Calculations on the transition state of the gas-phase ligand exchange Ir(acac)(cod) + AlCl3 → Ir(cod)Cl + Al(acac)Cl2 (singlet path, step 1 of 2; acac: acetylacetonate, cod: 1,5-cyclooctadiene) with ωB97X-D3(BJ) yield a r_Ir–O (bond cleaved in the reaction) of 2.10 Å, an Ir-O MBO (bond broken on reaction) of 0.48, a r_Al–Cl (bond cleaved in the reaction) of 2.17 Å, an Al-Cl MBO (bond broken on reaction) of 0.95, a d(Ir–Cl) for the bond formed by the reaction of 2.61 Å and a MBO of the Ir–Cl bond that forms in the reaction of 0.27. With ωB97X-D3(BJ), we obtain for IrCl3 + CH3CH(CH3)OH → Ir(CH3CH(CH3)O)Cl2 + HCl (protonolysis, gas phase) an Ir-O distance (new bond, first product) of 1.80 Å, a Mayer bond order of the first product's new iridium–oxygen bond of 1.17, a Hirshfeld stockholder charge on the first product's iridium atom of 0.28 e, a newly formed H–Cl bond distance in product 2 of 1.28 Å and a BO_Mayer(H–Cl) of the new bond in product 2 of 0.99.